HSE06 on r²SCAN geometries run on amorphous-phase In2O3, O atom (bonded to 4 In; 3.09 Å from the defect) at an O vacancy with one H 2.1 Å away (charge -1; as H on metal; the missing O was bonded to 3 In; the metals nearest to the vacant site are In at 1.6 Å, In at 1.8 Å, In at 2.1 Å, In at 3.6 Å and In at 3.8 Å) (remark: such values missed their lab check; a learned potential made the glass; it may ionize in a larger cell; metals trap two of the electrons, and in HSE06 such forms are almost never as stable as charge +1) finished: ¹⁷O quadrupolar coupling constant C_Q = -2.06 MHz
HSE06 on r²SCAN geometries run on amorphous InGaO_x (In/Ga = 1/2), O atom (neighbours Ga at 1.89 Å (which has 4 O), Ga at 1.89 Å (3 O), In at 2.18 Å (5 O); 2.8 Å from the defect) at interstitial H (charge -1; as H on metal; nearest metals Ga at 1.6 Å, Ga at 2.2 Å, Ga at 2.6 Å, In at 2.8 Å and Ga at 3.1 Å) (remark: such values missed their lab check; a learned potential made the glass; usually not the lowest form at this charge) finished: ¹⁷O quadrupolar coupling constant C_Q = 3.70 MHz, quadrupole asymmetry parameter η = 0.33
LAK on r²SCAN geometries run on amorphous InZnO_x (In/Zn = 5/1), O atom (bonded to 4 In; 2.63 Å from the defect) at an O vacancy holding two H (charge 0; as two H on metals; the missing O was bonded to 3 In; nearest metals In at 1.8 Å, In at 2.2 Å, In at 2.3 Å, In at 3.1 Å and In at 3.3 Å) (remark: such values missed their lab check; a learned potential made the glass; includes a lasting rearrangement of the glass) finished: ¹⁷O quadrupolar coupling constant C_Q = 1.88 MHz
HSE06 on r²SCAN geometries run on amorphous 2:1:2 indium-gallium-zinc oxide, O atom (bonded to 1 In, 1 Ga and 2 Zn; 3.75 Å from the defect) at an O vacancy (charge 0; the missing O was bonded to 2 In and 1 Zn; nearest metals In at 1.7 Å, In at 1.9 Å, Zn at 2.0 Å, Zn at 2.9 Å and Ga at 3.6 Å) (remark: such values missed their lab check; a learned potential made the glass) finished: ¹⁷O quadrupolar coupling constant C_Q = -1.42 MHz
r2SCAN meta-GGA run on amorphous 1:1:2 indium-gallium-zinc oxide, O atom (bonded to 1 Ga and 2 Zn; 3.01 Å from the defect) at an O vacancy (charge +2; the missing O was bonded to 2 In and 2 Zn; nearest metals Zn at 1.8 Å, In at 2.3 Å, In at 2.3 Å, Zn at 2.8 Å and Ga at 3.3 Å) (remark: such values missed their lab check; a learned potential made the glass; the sign means little, as η is near 1) finished: ¹⁷O quadrupolar coupling constant C_Q = 3.55 MHz, quadrupole asymmetry parameter η = 0.95
HSE06 on r²SCAN geometries run on a-InGaZnO4 cooled at a rate of 3 × 10¹² K/s, O atom (bonded to 3 In and 1 Ga; 3.85 Å from the defect) at an O vacancy holding one H (charge -1; as H on metal; the missing O was bonded to 1 In, 1 Ga and 1 Zn; nearest metals Zn at 1.7 Å, In at 2.0 Å, Ga at 2.6 Å, Ga at 3.4 Å and Ga at 3.6 Å) (remark: such values missed their lab check; a learned potential made the glass; metals trap two of the electrons, and in HSE06 such forms are almost never as stable as charge +1) finished: ¹⁷O quadrupolar coupling constant C_Q = 2.01 MHz
HSE06 on r²SCAN geometries run on amorphous 1:4:1 indium-gallium-zinc oxide, O atom (bonded to 1 In and 2 Ga; 2.88 Å from the defect) at interstitial H (charge -1; as H on metal; nearest metals Zn at 1.7 Å, Zn at 1.7 Å, Ga at 2.6 Å, Ga at 3.1 Å and In at 3.3 Å) (remark: such values missed their lab check; a learned potential made the glass; usually not the lowest form at this charge) finished: ¹⁷O quadrupolar coupling constant C_Q = 5.29 MHz
LAK on r²SCAN geometries run on amorphous In-Ga-Zn oxide (In:Ga:Zn = 5:1:6), O atom (bonded to 2 In and 2 Zn; 3.17 Å from the defect) at an O vacancy holding one H (charge +1; as H on metal; the missing O was bonded to 2 In and 2 Zn; nearest metals Zn at 1.7 Å, In at 2.0 Å, In at 2.6 Å, Zn at 2.8 Å and Zn at 3.0 Å) (remark: such values missed their lab check; a learned potential made the glass) finished: ¹⁷O quadrupolar coupling constant C_Q = -1.78 MHz
LAK on r²SCAN geometries run on amorphous GaZnO_x (Ga/Zn = 5/1), O atom (bonded to 3 Ga at 1.83 to 1.90 Å), melt-quench model no. 6, without defects (remark: such values missed their lab check; a learned potential made the glass) finished: ¹⁷O quadrupolar coupling constant C_Q = 6.22 MHz
LAK on r²SCAN geometries run on amorphous InGaO_x (In/Ga = 1/1), O atom (bonded to 2 In and 2 Ga; 3.72 Å from the defect) at an O vacancy with one H 2.4 Å away (charge -1; as H on metal; the missing O was bonded to 1 In and 2 Ga; the metals nearest to the vacant site are Ga at 1.3 Å, In at 1.9 Å, Ga at 2.2 Å, Ga at 3.6 Å and In at 3.6 Å) (remark: such values missed their lab check; a learned potential made the glass; metals trap two of the electrons, and in HSE06 such forms are almost never as stable as charge +1) finished: ¹⁷O quadrupolar coupling constant C_Q = 2.93 MHz
r2SCAN meta-GGA run on amorphous InGaO_x (In/Ga = 1/5), O atom (bonded to 1 In and 2 Ga; 2.48 Å from the defect) at interstitial H (charge -1; as H on metal; nearest metals Ga at 1.5 Å, Ga at 2.6 Å, Ga at 2.7 Å, In at 2.8 Å and Ga at 3.1 Å) (remark: such values missed their lab check; a learned potential made the glass; usually not the lowest form at this charge; includes a lasting rearrangement of the glass; the sign means little, as η is near 1) finished: ¹⁷O quadrupolar coupling constant C_Q = 5.23 MHz, quadrupole asymmetry parameter η = 0.95
HSE06 on r²SCAN geometries run on amorphous GaZnO_x (Ga/Zn = 1/5), O atom (of a hydroxyl; neighbours Zn at 2.01 Å (which has 4 O), Zn at 2.04 Å (4 O), Zn at 2.11 Å (4 O); H at 0.992 Å; 0.99 Å from the defect) at interstitial H (charge -1; as a hydroxyl; nearest metals Zn at 2.4 Å, Ga at 2.4 Å, Zn at 2.5 Å, Zn at 2.7 Å and Zn at 2.7 Å) (remark: such values missed their lab check; a learned potential made the glass; metals trap two of the electrons, and in HSE06 such forms are almost never as stable as charge +1; includes a lasting rearrangement of the glass; the sign means little, as η is near 1) finished: ¹⁷O quadrupolar coupling constant C_Q = 3.76 MHz, quadrupole asymmetry parameter η = 0.84
LAK on r²SCAN geometries run on amorphous 4:1:1 indium-gallium-zinc oxide, O atom (bonded to 2 In and 2 Zn; 2.21 Å from the defect) at interstitial H (charge -1; as a hydroxyl; nearest metals Zn at 2.3 Å, In at 2.6 Å, In at 2.6 Å, Zn at 2.9 Å and In at 3.0 Å) (remark: such values missed their lab check; a learned potential made the glass; it may ionize in a larger cell; metals trap two of the electrons, and in HSE06 such forms are almost never as stable as charge +1) finished: ¹⁷O quadrupolar coupling constant C_Q = 1.60 MHz
r2SCAN meta-GGA run on amorphous In-Ga oxide (In:Ga = 3:1), O atom (bonded to 2 In and 1 Ga; 3.65 Å from the defect) at an O vacancy (charge +2; the missing O was bonded to 3 In; nearest metals In at 2.5 Å, In at 2.6 Å, In at 2.9 Å, Ga at 3.1 Å and In at 3.2 Å) (remark: such values missed their lab check; a learned potential made the glass; includes a lasting rearrangement of the glass) finished: ¹⁷O quadrupolar coupling constant C_Q = -2.88 MHz, quadrupole asymmetry parameter η = 0.76
HSE06 on r²SCAN geometries run on amorphous InZnO_x (In/Zn = 2/1), O atom (bonded to 3 In; 3.77 Å from the defect) at an O vacancy (charge 0; the missing O was bonded to 3 In and 1 Zn; nearest metals Zn at 1.8 Å, In at 1.8 Å, In at 2.5 Å, In at 2.7 Å and Zn at 3.8 Å) (remark: such values missed their lab check; a learned potential made the glass; the sign means little, as η is near 1) finished: ¹⁷O quadrupolar coupling constant C_Q = 4.65 MHz
r2SCAN meta-GGA run on amorphous InZnO_x (In/Zn = 1/2), O atom (bonded to 1 In and 3 Zn; 2.83 Å from the defect) at an O vacancy holding one H (charge -1; as H on metal; the missing O was bonded to 3 In and 1 Zn; nearest metals In at 2.2 Å, In at 2.2 Å, Zn at 2.3 Å, In at 2.3 Å and In at 3.1 Å) (remark: such values missed their lab check; a learned potential made the glass; it may ionize in a larger cell; metals trap two of the electrons, and in HSE06 such forms are almost never as stable as charge +1) finished: ¹⁷O quadrupolar coupling constant C_Q = 1.27 MHz, quadrupole asymmetry parameter η = 0.78